Computed values

With PBEsol, we obtain for Si2GeSn (P-6m2) a unit-cell edge length a of 4.053 Å, a cell parameter along the c axis of 13.45 Å, a density ρ of 4.296 g/cm3, an average distance from each atom to its closest neighbor of 2.454 Å, a shortest bond length from Si to its first coordination sphere of 2.381 Å and a longest Si–neighbour distance in the first coordination sphere of 2.589 Å. Calculations on InGa2As3 (Imm2) (+1% biaxial strain in the (010) plane, other dimensions held) with PBEsol (remark: without LO-TO splitting) yield a top zone-centre optical mode of 250 cm^-1. With PET-OMAD-S (machine-learned potential), we obtain for CdSnSSe (Pmm2) a G_VRH of 21.49 GPa, a Young's modulus (Voigt–Reuss–Hill average) of 56.72 GPa, a VRH Poisson's ratio of 0.319, an aggregate compressional wave velocity V_P of 3.617 km/s, a polycrystalline transverse sound velocity of 1.863 km/s and a θ_D from the mean sound velocity of 218.6 K. Calculations on TiWO5 (Pm) (at 5 GPa) with GLLB-SC yield a calculated band gap of 2.82 eV. With HSE06@PBE, we obtain for GeSi3O8 (P2/m) a calculated band gap of 5.90 eV. With r2SCAN, we obtain for Ta4NbC5 (P-6m2) a bulk elastic modulus of 300 GPa. With PBEsol, we obtain for RuNi2Si6 (P-3m1) a unit-cell edge length a of 3.853 Å, a cell parameter along the c axis of 9.522 Å, a density ρ of 5.250 g/cm3, an average distance from each atom to its closest neighbor of 2.346 Å, a shortest bond length from Si to its first coordination sphere of 2.314 Å and a longest Si–neighbour distance in the first coordination sphere of 2.854 Å. Calculations on Fe4As (Pm-3m) with LDA yield a density ρ of 6.641 g/cm3, an average distance from each atom to its closest neighbor of 2.279 Å, a unit-cell edge length a of 4.209 Å and a ⟨d⟩ from the As site to its 6 NNs of 2.105 Å.